{"formula": "process CHF2OCH3(g) + e⁻ → CHF2(g) + OCH3⁺(g, rearranged) + 2e⁻", "case": "parent molecule: difluoromethyl methyl ether", "xc": "r2SCAN-D4//ωB97X-D3(BJ)", "thermodynamic energy threshold E_thr at 0 K [eV]": 11.39}
{"formula": "gas-phase ion-pair formation e⁻ + GaMe(NCO) → GaMe⁺ + NCO⁻ + e⁻", "xc": "CCSD(T)//ωB97X-D3(BJ)", "remark": "not checked against measurements", "thermodynamic energy threshold E_thr at 0 K [eV]": 7.18}
{"formula": "gas-phase dissociative electron attachment e⁻ + SnMe3(O2CH) → SnMe3⁻ + O2CH", "xc": "PBE0-D3(BJ)//ωB97X-D3(BJ)", "remark": "not checked against measurements", "thermodynamic energy threshold E_thr at 0 K [eV]": 2.60}
{"formula": "gas-phase dissociative electron attachment e⁻ + Ti(OtBu) → Ti⁻ + OtBu", "xc": "r2SCAN-D4//ωB97X-D3(BJ)", "remark": "not checked against measurements; a ground state's spin is unsure", "thermodynamic energy threshold E_thr at 0 K [eV]": 3.56}
{"formula": "fragmentation of an isolated Ru(NH2)2 molecule into Ru(NH2)⁻ and NH2 upon electron attachment", "xc": "PBE0-D3(BJ)//ωB97X-D3(BJ)", "remark": "not checked against measurements; a ground state's spin is unsure", "thermodynamic energy threshold E_thr at 0 K [eV]": 2.40}
{"formula": "gas-phase dissociative ionization e⁻ + CH2OMe → HCHO + CH3⁺ + 2 e⁻", "case": "parent molecule: methoxymethyl radical", "xc": "PBE0-D3(BJ)//ωB97X-D3(BJ)", "remark": "not checked against measurements", "thermodynamic energy threshold E_thr at 0 K [eV]": 10.50}
{"formula": "formation of the Ru(O)H⁺/H⁻ ion pair in electron collisions with free Ru(O)H2 molecules", "xc": "B2GP-PLYP-D3(BJ)//ωB97X-D3(BJ)", "remark": "not checked against measurements; a ground state's spin is unsure", "thermodynamic energy threshold E_thr at 0 K [eV]": 11.22}
{"formula": "formation of the WF⁺/H⁻ ion pair in electron collisions with free WHF molecules", "xc": "CCSD(T)//ωB97X-D3(BJ)", "remark": "not checked against measurements", "thermodynamic energy threshold E_thr at 0 K [eV]": 10.34}
{"formula": "the gas-phase dissociative ionization e⁻ + CH2FCF3 → CF3CH2 + F⁺ + 2 e⁻", "case": "parent molecule: 1,1,1,2-tetrafluoroethane", "xc": "B2GP-PLYP-D3(BJ)//ωB97X-D3(BJ)", "remark": "this method's mean absolute error is over its lab check's limit", "thermodynamic energy threshold E_thr at 0 K [eV]": 21.97}
{"formula": "the gas-phase dissociative ionization e⁻ + AlCl(NH2) → AlCl + NH2⁺ + 2 e⁻", "xc": "B2GP-PLYP-D3(BJ)//ωB97X-D3(BJ)", "remark": "not checked against measurements", "thermodynamic energy threshold E_thr at 0 K [eV]": 13.57}
{"formula": "gas-phase dissociative ionization e⁻ + GaMeBr2 → GaMeBr + Br⁺ + 2 e⁻", "xc": "PBE0-D3(BJ)//ωB97X-D3(BJ)", "remark": "not checked against measurements", "thermodynamic energy threshold E_thr at 0 K [eV]": 15.50}
{"formula": "gas-phase dissociative ionization e⁻ + GeCl3(NMe2) → GeCl3 + NMe2⁺ + 2 e⁻", "xc": "B2GP-PLYP-D3(BJ)//ωB97X-D3(BJ)", "remark": "not checked against measurements; a ground state's spin is unsure; the ion is taken intact, though it has a lower isomer", "thermodynamic energy threshold E_thr at 0 K [eV]": 11.96}
{"formula": "electron-impact dissociative attachment of CF3SH gas forming CF2SH and F⁻", "case": "parent molecule: trifluoromethanethiol", "xc": "PBE0-D3(BJ)//ωB97X-D3(BJ)", "remark": "not checked against measurements", "thermodynamic energy threshold E_thr at 0 K [eV]": 1.79}
{"formula": "F-loss channel forming SiOF2⁻ in DEA to gaseous SiF3O", "xc": "CCSD(T)//ωB97X-D3(BJ)", "remark": "not checked against measurements", "thermodynamic energy threshold E_thr at 0 K [eV]": 2.69}
{"formula": "gas-phase dissociative ionization e⁻ + RhCp(CO)(PF3) → RhCp(PF3)⁺ + CO + 2 e⁻", "xc": "B2GP-PLYP-D3(BJ)//ωB97X-D3(BJ)", "remark": "not checked against measurements", "thermodynamic energy threshold E_thr at 0 K [eV]": 9.53}
{"formula": "the gas-phase dissociative electron attachment e⁻ + CoCl2(NH3) → CoCl(NH3)⁻ + Cl", "xc": "PBE0-D3(BJ)//ωB97X-D3(BJ)", "remark": "not checked against measurements; a ground state's spin is unsure", "thermodynamic energy threshold E_thr at 0 K [eV]": 3.28}
{"formula": "gas-phase OH⁺ formation via e⁻ + Cu(OH)2 → Cu(OH) + OH⁺ + 2e⁻", "xc": "PBE0-D3(BJ)//ωB97X-D3(BJ)", "remark": "not checked against measurements; the double hybrid and the other functionals disagree", "thermodynamic energy threshold E_thr at 0 K [eV]": 16.02}
{"formula": "F-loss channel forming SnBr⁻ in DEA to gaseous SnFBr", "xc": "B2GP-PLYP-D3(BJ)//ωB97X-D3(BJ)", "remark": "not checked against measurements", "thermodynamic energy threshold E_thr at 0 K [eV]": 3.65}
{"formula": "the gas-phase dissociative electron attachment e⁻ + MoO2(NH2)2 → MoO2(NH2) + NH2⁻", "xc": "ωB97M-V//ωB97X-D3(BJ)", "remark": "not checked against measurements", "thermodynamic energy threshold E_thr at 0 K [eV]": 3.05}
{"formula": "electron-impact dissociative attachment of ReCl4 gas forming ReCl3 and Cl⁻", "xc": "B2GP-PLYP-D3(BJ)//ωB97X-D3(BJ)", "remark": "not checked against measurements", "thermodynamic energy threshold E_thr at 0 K [eV]": -0.18}
{"formula": "gas-phase ion-pair formation e⁻ + AlF3(OMe2) → AlF2(OMe2)⁺ + F⁻ + e⁻", "xc": "CCSD(T)//ωB97X-D3(BJ)", "remark": "not checked against measurements", "thermodynamic energy threshold E_thr at 0 K [eV]": 9.83}
{"formula": "gas-phase electron-impact dissociative ionization e + CH2CN → CHCN⁺ + H + 2e", "case": "parent molecule: cyanomethyl radical", "xc": "r2SCAN-D4//ωB97X-D3(BJ)", "remark": "not checked against measurements", "thermodynamic energy threshold E_thr at 0 K [eV]": 14.99}
{"formula": "gas-phase dissociative electron attachment e⁻ + WCl5(NHMe) → WCl4(NHMe)⁻ + Cl", "xc": "ωB97M-V//ωB97X-D3(BJ)", "remark": "not checked against measurements; far from the other functionals", "thermodynamic energy threshold E_thr at 0 K [eV]": -1.26}
{"formula": "gas-phase ion-pair process e⁻ + NiO(OH) → NiO⁺ + OH⁻ + e⁻", "xc": "B2GP-PLYP-D3(BJ)//ωB97X-D3(BJ)", "remark": "not checked against measurements", "thermodynamic energy threshold E_thr at 0 K [eV]": 10.42}
{"formula": "the gas-phase ion-pair formation e⁻ + AsOCl → AsO⁺ + Cl⁻ + e⁻", "xc": "PBE0-D3(BJ)//ωB97X-D3(BJ)", "remark": "not checked against measurements", "thermodynamic energy threshold E_thr at 0 K [eV]": 8.45}
{"formula": "gas-phase dissociative ionization e⁻ + AlMe(NH2) → AlMe⁺ + NH2 + 2 e⁻", "xc": "r2SCAN-D4//ωB97X-D3(BJ)", "remark": "not checked against measurements", "thermodynamic energy threshold E_thr at 0 K [eV]": 10.70}
{"formula": "S-loss channel forming RhS⁻ in DEA to gaseous RhS2", "xc": "B2GP-PLYP-D3(BJ)//ωB97X-D3(BJ)", "remark": "not checked against measurements; a ground state's spin is unsure; a species has a lower, rearranged form", "thermodynamic energy threshold E_thr at 0 K [eV]": 1.97}
{"formula": "gas-phase dissociative ionization e⁻ + InH3(NMe3) → InH3⁺ (as loosely held pieces) + NMe3 + 2 e⁻", "xc": "B2GP-PLYP-D3(BJ)//ωB97X-D3(BJ)", "remark": "not checked against measurements", "thermodynamic energy threshold E_thr at 0 K [eV]": 10.47}
{"formula": "Br-loss channel forming PF2⁻ in DEA to gaseous PF2Br", "xc": "ωB97M-V//ωB97X-D3(BJ)", "remark": "not checked against measurements", "thermodynamic energy threshold E_thr at 0 K [eV]": 2.19}
{"formula": "the gas-phase dissociative electron attachment e⁻ + SiMe(OSiH3) → SiMe + SiH3O⁻", "xc": "CCSD(T)//ωB97X-D3(BJ)", "remark": "not checked against measurements", "thermodynamic energy threshold E_thr at 0 K [eV]": 2.19}
{"formula": "gas-phase dissociative ionization e⁻ + TeH(iPr) → TeH + iPr⁺ + 2 e⁻", "xc": "r2SCAN-D4//ωB97X-D3(BJ)", "remark": "not checked against measurements", "thermodynamic energy threshold E_thr at 0 K [eV]": 9.25}
{"formula": "gas-phase dissociative ionization e⁻ + Si(OEt)3 → Si(OEt)2⁺ + OEt + 2 e⁻", "xc": "ωB97M-V//ωB97X-D3(BJ)", "remark": "not checked against measurements; a structure keeps a stray imaginary mode", "thermodynamic energy threshold E_thr at 0 K [eV]": 10.97}